Computed values

## orthorhombic CsBaPS4 [Pnma, no. 62]
r2SCAN+rVV10 results
band center ε_3p − E_VBM of occupied S states: -2.01 eV